Simulation summary

| Compound | Functional | Reaction enthalpy at 298 K [eV] |
|---|---|---|
| reaction 2 MoOCl3(g) + 2/3 B2H6(g) → Mo(s) + MoO2Cl2(g) + 4/3 BCl3(g) + 2 H2(g) | CCSD(T) with measured sublimation enthalpies | -2.64 |